DFT results

When LiTiON (Imma) is calculated with r²SCAN, the energy of formation is -2.20 eV/atom.

We ran r²SCAN on CdMo6Se8 (R-3) and found that its density is 6.95 g/cm³, its energy above competing phases is 31 meV/atom, its cohesive energy is 4.26 eV/atom and its states at Fermi level is 0.65 per eV per atom.